When interstitial H next to interstitial O in diamond cubic Si in Fd-3m (charge 0, spin 1/2, about Cs symmetry, nucleus: Si with 4 Si at 2.35 to 2.36 Å, 3.51 Å from the atom with the most spin, mean of 2 alike) is calculated with DD-PBE0 on HSE06 geometries (remark: this charge is never the stable one; probably depends on the cell's size; the isotropic part lacks core polarization), the ²⁹Si a$_{iso}$ is -22.1 MHz and the ²⁹Si anisotropic hyperfine parameter b (with A∥ = a + 2b) is 0.83 MHz.
We ran r2SCAN on HSE06 geometries on As on Si's site next to interstitial F in alpha-quartz SiO2 in P3221 (charge -1, spin 1/2, about C1 symmetry, nucleus: Si with 4 O at 1.60 to 1.63 Å, 3.07 Å from the atom with the most spin) (remark: this charge is never the stable one; the isotropic part lacks core polarization) and found that its ²⁹Si a$_{iso}$ is -7.86 MHz and its ²⁹Si anisotropic hyperfine parameter b (with A∥ = a + 2b) is -1.82 MHz.
We ran HSE06 on Cu replacing Si (Cu$_{\mathrm{Si}}$) in 4H-SiC in P6$_3$mc (4H polytype, charge -2, spin 1/2, on the hexagonal site of Si, about Cs symmetry, nucleus: Si with 4 C at 1.81 to 1.91 Å, 3.06 Å from the atom with the most spin, mean of 2 alike) (remark: the isotropic part lacks core polarization) and found that its ²⁹Si a$_{iso}$ is -10.2 MHz and its ²⁹Si anisotropic hyperfine parameter b (with A∥ = a + 2b) is -0.78 MHz.
We ran HSE06 on a pair made of an interstitial O atom and an interstitial O atom (O$_{\mathrm{i}}$–O$_{\mathrm{i}}$) in beta-Si$_3$N$_4$ in P6$_3$/m (charge -1, spin 1/2, about C1 symmetry, nucleus: Si with 1 O at 1.59 Å and 3 N at 1.69 to 1.71 Å, 1.71 Å from the atom with the most spin) (remark: the isotropic part lacks core polarization) and found that its ²⁹Si a$_{iso}$ is 22.7 MHz and its ²⁹Si anisotropic hyperfine parameter b (with A∥ = a + 2b) is -1.92 MHz.
We ran PBEsol on HSE06 geometries on a Hf vacancy (V$_{\mathrm{Hf}}$) in hafnon (HfSiO$_4$) (charge -1, spin 1/2, about C1 symmetry, nucleus: Si with 4 O at 1.61 to 1.69 Å, 1.69 Å from the atom with the most spin) (remark: this charge is never the stable one; the isotropic part lacks core polarization) and found that its ²⁹Si a$_{iso}$ is 27.0 MHz and its ²⁹Si anisotropic hyperfine parameter b (with A∥ = a + 2b) is -0.69 MHz.
We ran PBEsol on HSE06 geometries on Ti replacing Si (Ti$_{\mathrm{Si}}$) in sinoite (Si$_2$N$_2$O) (charge -2, spin 1, about C1 symmetry, nucleus: Si with 1 O at 1.64 Å and 3 N at 1.64 to 1.75 Å, 3.31 Å from the atom with the most spin) (remark: this charge is never the stable one; the ground state is unsure; the isotropic part lacks core polarization) and found that its ²⁹Si a$_{iso}$ is -37.8 MHz and its ²⁹Si anisotropic hyperfine parameter b (with A∥ = a + 2b) is -0.69 MHz.
We ran r2SCAN on HSE06 geometries on a vacancy of Si next to interstitial H in zinc-blende SiGe in F-43m (an ordered alloy, charge -1, spin 1, about C3v symmetry, nucleus: Si with 4 Ge at 2.40 to 2.41 Å, 6.19 Å from the atom with the most spin, mean of 6 alike) (remark: the isotropic part lacks core polarization) and found that its ²⁹Si a$_{iso}$ is -6.27 MHz and its ²⁹Si anisotropic hyperfine parameter b (with A∥ = a + 2b) is -1.16 MHz.